TiV₂C₂ (R3̄m, No. 166); r2SCAN meta-GGA; mean Bader charge (Ti): 1.70 e; mean Bader charge (V): 0.95 e; mean Bader charge (C): -1.80 e